First-principles data

formula; symmetry; system; functional; remark; result
A15 V3Sb; -; r2SCAN structure; HSE06 + Boltzmann transport with a constant mean free path; "the same calculation in r2SCAN missed its lab check; this method found a gap on its coarse mesh, which may be false"; normal Hall coefficient at 295 K (low field, negative for n-type conduction) -12.2 ×10⁻¹⁰ m³/C
Zr5GaSn3; #193; r2SCAN structure; HSE06 + Boltzmann transport with a constant mean free path; "the same calculation in r2SCAN missed its lab check; the mean Hall coefficient's sign depends on the scattering that is assumed; may not be converged; so anisotropic that a polycrystal's value can lie far from the mean"; "low-field ordinary Hall constant at 295 K for a field applied along the a direction (positive if hole-like) -0.851 ×10⁻¹⁰ m³/C; ordinary weak-field Hall coefficient at 295 K with the field along the c axis (negative for electron-like carriers) -4.43 ×10⁻¹⁰ m³/C; ordinary Hall coefficient R0 in the weak-field limit at 295 K, averaged over directions (negative for electron-like carriers) -2.04 ×10⁻¹⁰ m³/C"
Pb2Bi2Te5; #164; r2SCAN structure; HSE06 + Boltzmann transport with a constant relaxation time; "the same calculation in r2SCAN missed its lab check on Hall coefficients for a constant mean free path; without dispersion, so weakly bound layers or chains may lie too far apart; its Fermi surface is small, so slight doping could change this greatly; it has a gap, or nearly one, in some functional, so may be no metal; this method found a gap on its coarse mesh, which may be false; so anisotropic that a polycrystal's value can lie far from the mean"; "low-field ordinary Hall constant at 295 K for a field applied along the a direction (positive if hole-like) 240 ×10⁻¹⁰ m³/C; ordinary weak-field Hall coefficient at 295 K with the field along the c axis (negative for electron-like carriers) 91.0 ×10⁻¹⁰ m³/C; ordinary Hall coefficient R0 in the weak-field limit at 295 K, averaged over directions (negative for electron-like carriers) 190 ×10⁻¹⁰ m³/C"
Zr3Au2Al; Fd-3m; r2SCAN structure; r²SCAN + Boltzmann transport with a constant mean free path; "this method missed its lab check; the bands' parts of the mean Hall coefficient nearly cancel, so unequal scattering could change even its sign"; normal Hall coefficient at 295 K (low field, negative for n-type conduction) 5.30 ×10⁻¹⁰ m³/C
Sr10Al4Si6O; Immm; r2SCAN structure, axes a < b < c; PBEsol + Boltzmann transport with a constant mean free path; "the same calculation in r2SCAN missed its lab check; the mean Hall coefficient's sign depends on the scattering that is assumed; so anisotropic that a polycrystal's value can lie far from the mean"; "low-field ordinary Hall constant at 295 K for a field applied along the a direction (positive if hole-like) 123 ×10⁻¹⁰ m³/C; ordinary RH at 295 K (H ∥ b, low-field limit, negative if electron-like) -1.59 ×10⁻¹⁰ m³/C; ordinary weak-field Hall coefficient at 295 K with the field along the c axis (negative for electron-like carriers) -11.2 ×10⁻¹⁰ m³/C; ordinary Hall coefficient R0 in the weak-field limit at 295 K, averaged over directions (negative for electron-like carriers) 36.8 ×10⁻¹⁰ m³/C"
Y3Ir; Pnma; r2SCAN structure, axes c < a < b; HSE06 + Boltzmann transport with a constant mean free path; "the same calculation in r2SCAN missed its lab check; a component's sign depends on the scattering that is assumed"; "low-field ordinary Hall constant at 295 K for a field applied along the a direction (positive if hole-like) -2.96 ×10⁻¹⁰ m³/C; ordinary RH at 295 K (H ∥ b, low-field limit, negative if electron-like) -3.63 ×10⁻¹⁰ m³/C; ordinary weak-field Hall coefficient at 295 K with the field along the c axis (negative for electron-like carriers) 1.67 ×10⁻¹⁰ m³/C; ordinary Hall coefficient R0 in the weak-field limit at 295 K, averaged over directions (negative for electron-like carriers) -1.64 ×10⁻¹⁰ m³/C"
Lu2Au2In; P4/mbm; r2SCAN structure; r²SCAN + spin-orbit coupling + Boltzmann transport with a constant mean free path; "the same calculation in r2SCAN missed its lab check; so anisotropic that a polycrystal's value can lie far from the mean"; "low-field ordinary Hall constant at 295 K for a field applied along the a direction (positive if hole-like) 2.94 ×10⁻¹⁰ m³/C; ordinary weak-field Hall coefficient at 295 K with the field along the c axis (negative for electron-like carriers) -5.91 ×10⁻¹⁰ m³/C; ordinary Hall coefficient R0 in the weak-field limit at 295 K, averaged over directions (negative for electron-like carriers) -0.012 ×10⁻¹⁰ m³/C"
BaCuSb; #194; r2SCAN structure; r²SCAN + Boltzmann transport with a constant mean free path; "this method missed its lab check; without dispersion, so weakly bound layers or chains may lie too far apart; its Fermi surface is small, so slight doping could change this greatly; it has a gap, or nearly one, in some functional, so may be no metal; the mean Hall coefficient's sign depends on the scattering that is assumed; the bands' parts of the mean Hall coefficient nearly cancel, so unequal scattering could change even its sign; so anisotropic that a polycrystal's value can lie far from the mean"; "low-field ordinary Hall constant at 295 K for a field applied along the a direction (positive if hole-like) -156 ×10⁻¹⁰ m³/C; ordinary weak-field Hall coefficient at 295 K with the field along the c axis (negative for electron-like carriers) 183 ×10⁻¹⁰ m³/C; ordinary Hall coefficient R0 in the weak-field limit at 295 K, averaged over directions (negative for electron-like carriers) -42.9 ×10⁻¹⁰ m³/C"